Calculated properties

formula  space group  system  method  remark  ¹⁷O NQCC [MHz]
monoclinic ZrO2  P21/c  C on O's site next to Sr on Zr's site, charge -1, spin 1/2, on the O site with 3 Zr at a mean 2.09 Å, about C1 symmetry, nucleus: O with 3 Zr at 2.04 to 2.16 Å, 2.73 Å from the atom with the most spin  DD-PBE0 on HSE06 geometries  the sign means little, as η is near 1  0.50